DFT (PBEsol) gives LaYFe2Rh2GeSi3 (P4mm) an ω_ln of 20.5 meV and a λ⟨ω²⟩ of 139 meV².
DFT (PBEsol) predicts that Nb3Pd (Pm-3n) has an ω_ln of 14.1 meV, an intrinsic London penetration depth of 107 nm, a ξ_clean of 4 nm, a superconducting gap variation over the Fermi surface of 30 % and a λ⟨ω²⟩ of 467 meV².
DFT (PBEsol) predicts that CoSi2P3 (Imm2) has an ω_ln of 15.1 meV, an intrinsic London penetration depth of 64 nm, a ξ_clean of 369 nm, a superconducting gap variation over the Fermi surface of 42 % and a λ⟨ω²⟩ of 320 meV².
DFT (PBEsol) gives TiMn2 (P63/mmc) an ω_ln of 22.3 meV, an intrinsic London penetration depth of 81 nm, a ξ_clean of 11 nm, a superconducting gap variation over the Fermi surface of 28 % and a λ⟨ω²⟩ of 538 meV².
DFT (PBEsol) predicts that TiCrAs (P-62m) has an ω_ln of 22.6 meV and a λ⟨ω²⟩ of 190 meV².